Calculated properties

the gas-phase ion-pair formation e⁻ + GaF2Cl → GaFCl⁺ + F⁻ + e⁻ was studied in PBE0-D3(BJ)//ωB97X-D3(BJ) (remark: not checked against measurements), where its thermochemical threshold energy at 0 K equals 10.43 eV.